{"formula": "amorphous oxide of In and Ga in the atomic ratio 1:2", "case": "O atom (bonded to 3 In and 1 Ga; 2.27 Å from the defect) at an O vacancy holding one H (charge -1; as H on metal; the missing O was bonded to 3 In and 1 Ga; nearest metals Ga at 1.8 Å, In at 2.2 Å, In at 2.4 Å, In at 2.7 Å and Ga at 2.8 Å)", "xc": "r2SCAN meta-GGA", "remark": "such values missed their lab check; a learned potential made the glass; metals trap two of the electrons, and in HSE06 such forms are almost never as stable as charge +1; includes a lasting rearrangement of the glass", "oxygen-17 quadrupolar coupling C_Q [MHz]": 2.69, "EFG tensor asymmetry": 0.38}
{"formula": "amorphous oxide with a metal composition of In:Ga:Zn = 1:2:1", "case": "O atom (bonded to 2 Ga and 1 Zn; 2.53 Å from the defect) at an O vacancy (charge 0; the missing O was bonded to 1 In and 2 Ga; nearest metals Ga at 1.5 Å, Ga at 1.8 Å, In at 2.9 Å, In at 2.9 Å and Zn at 3.2 Å)", "xc": "LAK on r²SCAN geometries", "remark": "such values missed their lab check; a learned potential made the glass", "oxygen-17 quadrupolar coupling C_Q [MHz]": 5.06}
{"formula": "amorphous oxide with a metal composition of In:Ga:Zn = 3:2:1", "case": "O atom (bonded to 1 In and 2 Ga at 1.86 to 2.15 Å), quenched structure 8, no defects", "xc": "r²SCAN with semicore states", "remark": "such values missed their lab check; a learned potential made the glass", "oxygen-17 quadrupolar coupling C_Q [MHz]": 6.01}
{"formula": "amorphous oxide of In and Zn in the atomic ratio 1:2", "case": "O atom (neighbours Zn at 1.94 Å (which has 4 O), Zn at 1.96 Å (3 O), In at 2.26 Å (5 O), In at 2.32 Å (6 O); 2.61 Å from the defect) at an O vacancy holding one H (charge +1; as H on metal; the missing O was bonded to 4 Zn; nearest metals Zn at 1.9 Å, Zn at 1.9 Å, Zn at 2.0 Å, Zn at 2.5 Å and Zn at 3.5 Å)", "xc": "r2SCAN meta-GGA", "remark": "such values missed their lab check; a learned potential made the glass", "oxygen-17 quadrupolar coupling C_Q [MHz]": -1.57, "EFG tensor asymmetry": 0.45}
{"formula": "amorphous In-Ga oxide (In:Ga = 3:1)", "case": "O atom (bonded to 4 In at 2.12 to 2.58 Å), defect-free, quenched sample 5", "xc": "r²SCAN with semicore states", "remark": "such values missed their lab check; a learned potential made the glass", "oxygen-17 quadrupolar coupling C_Q [MHz]": 6.65}
{"formula": "amorphous oxide of Ga and Zn in the atomic ratio 1:5", "case": "O atom (bonded to 2 Ga and 2 Zn; to 2 Ga and 1 Zn without the defect; 3.63 Å from the defect) at an O vacancy (charge 0; the missing O was bonded to 1 Ga and 3 Zn; nearest metals Ga at 1.6 Å, Zn at 1.7 Å, Zn at 2.6 Å, Zn at 2.8 Å and Ga at 3.2 Å)", "xc": "HSE06 on r²SCAN geometries", "remark": "such values missed their lab check; a learned potential made the glass", "oxygen-17 quadrupolar coupling C_Q [MHz]": -3.94}
{"formula": "amorphous oxide of Ga and Zn in the atomic ratio 5:1", "case": "O atom (bonded to 3 Ga; 3.36 Å from the defect) at an O vacancy holding one H (charge -1; as H on metal; the missing O was bonded to 3 Ga; nearest metals Ga at 1.8 Å, Ga at 1.8 Å, Ga at 1.9 Å, Zn at 3.6 Å and Ga at 3.6 Å)", "xc": "r2SCAN meta-GGA", "remark": "such values missed their lab check; a learned potential made the glass; metals trap two of the electrons", "oxygen-17 quadrupolar coupling C_Q [MHz]": 5.55, "EFG tensor asymmetry": 0.45}
{"formula": "amorphous In-Ga-Zn oxide (In:Ga:Zn = 3:1:1)", "case": "O atom (bonded to 3 In and 2 Zn; to 3 In and 1 Zn without the defect; 2.79 Å from the defect) at an O vacancy holding two H (charge 0; as two H on metals; the missing O was bonded to 3 In and 1 Zn; nearest metals In at 2.1 Å, In at 2.1 Å, Zn at 2.3 Å, In at 2.5 Å and Zn at 2.9 Å)", "xc": "HSE06 on r²SCAN geometries", "remark": "such values missed their lab check; a learned potential made the glass", "oxygen-17 quadrupolar coupling C_Q [MHz]": -1.35}
{"formula": "amorphous oxide with a metal composition of In:Ga:Zn = 4:2:3", "case": "O atom (bonded to 2 In and 1 Zn; 3.03 Å from the defect) at an O vacancy holding two H (charge 0; as two H on metals; the missing O was bonded to 1 In, 1 Ga and 2 Zn; nearest metals Ga at 1.6 Å, Zn at 1.9 Å, In at 2.5 Å, Zn at 2.7 Å and Zn at 3.4 Å)", "xc": "LAK on r²SCAN geometries", "remark": "such values missed their lab check; a learned potential made the glass", "oxygen-17 quadrupolar coupling C_Q [MHz]": 3.91}
{"formula": "amorphous oxide of In and Ga in the atomic ratio 1:5", "case": "O atom (bonded to 1 In and 2 Ga at 1.82 to 2.04 Å), quenched structure 3, no defects", "xc": "LAK on r²SCAN geometries", "remark": "such values missed their lab check; a learned potential made the glass", "oxygen-17 quadrupolar coupling C_Q [MHz]": 4.34}
{"formula": "amorphous oxide of Ga and Zn in the atomic ratio 1:1", "case": "O atom (bonded to 1 Ga and 2 Zn; 2.42 Å from the defect) at an O vacancy (charge +2; the missing O was bonded to 2 Ga and 1 Zn; nearest metals Zn at 1.8 Å, Ga at 2.0 Å, Ga at 2.4 Å, Ga at 3.0 Å and Zn at 3.2 Å)", "xc": "r2SCAN meta-GGA", "remark": "such values missed their lab check; a learned potential made the glass", "oxygen-17 quadrupolar coupling C_Q [MHz]": 5.07, "EFG tensor asymmetry": 0.75}
{"formula": "amorphous In-Ga oxide (In:Ga = 1:1)", "case": "O atom (bonded to 4 In; 3.77 Å from the defect) at an O vacancy (charge +2; the missing O was bonded to 3 In and 1 Ga; nearest metals In at 2.1 Å, Ga at 2.2 Å, In at 2.3 Å, In at 2.6 Å and Ga at 3.4 Å)", "xc": "r2SCAN meta-GGA", "remark": "such values missed their lab check; a learned potential made the glass", "oxygen-17 quadrupolar coupling C_Q [MHz]": 1.91, "EFG tensor asymmetry": 0.86}
{"formula": "amorphous oxide with a metal composition of In:Ga:Zn = 10:1:1", "case": "O atom (bonded to 4 In; 3.34 Å from the defect) at interstitial H (charge -1; as a hydroxyl; nearest metals In at 2.6 Å, In at 2.6 Å, In at 2.8 Å, In at 2.9 Å and Zn at 2.9 Å)", "xc": "r2SCAN meta-GGA", "remark": "such values missed their lab check; a learned potential made the glass; metals trap two of the electrons, and in HSE06 such forms are almost never as stable as charge +1; includes a lasting rearrangement of the glass", "oxygen-17 quadrupolar coupling C_Q [MHz]": 3.01, "EFG tensor asymmetry": 0.10}
{"formula": "InGaZnO₄ in the amorphous phase", "case": "O atom (bonded to 2 In and 2 Zn; 2.74 Å from the defect) at an O vacancy holding one H (charge -1; as H on metal; the missing O was bonded to 3 In and 1 Zn; nearest metals In at 1.7 Å, Zn at 1.7 Å, In at 2.1 Å, In at 2.5 Å and Ga at 3.6 Å)", "xc": "r2SCAN meta-GGA", "remark": "such values missed their lab check; a learned potential made the glass; it may ionize in a larger cell; metals trap two of the electrons, and in HSE06 such forms are almost never as stable as charge +1", "oxygen-17 quadrupolar coupling C_Q [MHz]": 3.46, "EFG tensor asymmetry": 0.84}
{"formula": "amorphous oxide of In and Zn in the atomic ratio 5:1", "case": "O atom (bonded to 3 In; 3.89 Å from the defect) at an O vacancy holding two H (charge 0; as two H on metals; the missing O was bonded to 3 In; nearest metals In at 2.0 Å, In at 2.3 Å, In at 2.5 Å, Zn at 2.9 Å and In at 3.4 Å)", "xc": "LAK on r²SCAN geometries", "remark": "such values missed their lab check; a learned potential made the glass", "oxygen-17 quadrupolar coupling C_Q [MHz]": 4.89}
{"formula": "amorphous oxide with a metal composition of In:Ga:Zn = 4:1:1", "case": "O atom (bonded to 4 In at 2.14 to 2.25 Å), quenched structure 6, no defects", "xc": "LAK on r²SCAN geometries", "remark": "such values missed their lab check; a learned potential made the glass", "oxygen-17 quadrupolar coupling C_Q [MHz]": 1.69}
{"formula": "amorphous oxide with a metal composition of In:Ga:Zn = 2:1:1", "case": "O atom (bonded to 3 In and 1 Ga; 3.77 Å from the defect) at an O vacancy holding two H (charge 0; as two H on metals; the missing O was bonded to 1 In, 2 Ga and 1 Zn; nearest metals Ga at 1.7 Å, Zn at 1.8 Å, In at 2.2 Å, Ga at 3.1 Å and In at 3.7 Å)", "xc": "LAK on r²SCAN geometries", "remark": "such values missed their lab check; a learned potential made the glass", "oxygen-17 quadrupolar coupling C_Q [MHz]": 1.54}
{"formula": "amorphous oxide with a metal composition of In:Ga:Zn = 1:4:1", "case": "O atom (bonded to 3 Ga and 1 Zn; 2.94 Å from the defect) at an O vacancy (charge +2; the missing O was bonded to 2 Ga and 1 Zn; nearest metals Ga at 2.3 Å, Zn at 2.4 Å, Ga at 2.6 Å, Ga at 3.5 Å and Ga at 3.6 Å)", "xc": "LAK on r²SCAN geometries", "remark": "such values missed their lab check; a learned potential made the glass", "oxygen-17 quadrupolar coupling C_Q [MHz]": 4.20}
{"formula": "amorphous Ga-Zn oxide (Ga:Zn = 1:2)", "case": "O atom (bonded to 1 Ga and 2 Zn; 3.34 Å from the defect) at an O vacancy with one H 4.0 Å away (charge -1; as H on metal; the missing O was bonded to 1 Ga and 2 Zn; the metals nearest to the vacant site are Zn at 1.4 Å, Zn at 1.7 Å, Ga at 2.1 Å, Ga at 3.1 Å and Zn at 3.2 Å)", "xc": "LAK on r²SCAN geometries", "remark": "such values missed their lab check; a learned potential made the glass; metals trap two of the electrons, and in HSE06 such forms are almost never as stable as charge +1", "oxygen-17 quadrupolar coupling C_Q [MHz]": 4.28}
{"formula": "amorphous oxide of Ga and Zn in the atomic ratio 2:1", "case": "O atom (bonded to 2 Ga and 1 Zn at 1.83 to 2.10 Å), quenched structure 6, no defects", "xc": "r²SCAN with semicore states", "remark": "such values missed their lab check; a learned potential made the glass", "oxygen-17 quadrupolar coupling C_Q [MHz]": 5.02}
{"formula": "amorphous oxide with a metal composition of In:Ga:Zn = 1:1:4", "case": "O atom (bonded to 1 Ga and 2 Zn; 2.55 Å from the defect) at interstitial H (charge -1; as H on metal; nearest metals Zn at 1.8 Å, Ga at 1.8 Å, Zn at 2.2 Å, Zn at 2.5 Å and Zn at 2.7 Å)", "xc": "HSE06 on r²SCAN geometries", "remark": "such values missed their lab check; a learned potential made the glass; usually not the lowest form at this charge", "oxygen-17 quadrupolar coupling C_Q [MHz]": -3.61}
{"formula": "amorphous In-Ga-Zn oxide (In:Ga:Zn = 1:3:6)", "case": "O atom (bonded to 3 In and 1 Zn; 3.81 Å from the defect) at an O vacancy (charge 0; the missing O was bonded to 1 Ga and 3 Zn; nearest metals Zn at 1.5 Å, Ga at 1.6 Å, Zn at 2.0 Å, Zn at 2.7 Å and Zn at 3.5 Å)", "xc": "HSE06 on r²SCAN geometries", "remark": "such values missed their lab check; a learned potential made the glass", "oxygen-17 quadrupolar coupling C_Q [MHz]": 5.15}
{"formula": "amorphous oxide with a metal composition of In:Ga:Zn = 2:1:3", "case": "O atom (bonded to 4 In; 2.95 Å from the defect) at an O vacancy (charge 0; the missing O was bonded to 2 In and 2 Zn; nearest metals In at 1.3 Å, Zn at 2.1 Å, In at 2.4 Å, Zn at 3.1 Å and Zn at 3.1 Å)", "xc": "r2SCAN meta-GGA", "remark": "such values missed their lab check; a learned potential made the glass", "oxygen-17 quadrupolar coupling C_Q [MHz]": 3.14, "EFG tensor asymmetry": 0.76}
{"formula": "amorphous In-Ga-Zn oxide (In:Ga:Zn = 5:1:3)", "case": "O atom (bonded to 2 In and 1 Zn; 3.05 Å from the defect) at an O vacancy with one H 3.0 Å away (charge -1; as H on metal; the missing O was bonded to 1 Ga and 2 Zn; the metals nearest to the vacant site are Ga at 1.6 Å, Zn at 1.7 Å, Zn at 2.0 Å, Zn at 3.0 Å and Zn at 3.2 Å)", "xc": "r2SCAN meta-GGA", "remark": "such values missed their lab check; a learned potential made the glass; it may ionize in a larger cell; metals trap two of the electrons, and in HSE06 such forms are almost never as stable as charge +1", "oxygen-17 quadrupolar coupling C_Q [MHz]": 5.71, "EFG tensor asymmetry": 0.41}